RPBE//r²SCAN+rVV10 run on hydroxylated monoclinic ZrO2(001), with 7.5 bridging OH per nm², after replacing 3.7 OH per nm² by Cl, reaction OH(surface) + HCl(g) → Cl(surface) + H2O(g), 1.07 nm² cell (remark: not checked against measurements) finished: mean reaction energy (from zero up to this coverage) = -0.06 eV, mean reaction energy (from 1.9 per nm² up to this coverage) = -0.17 eV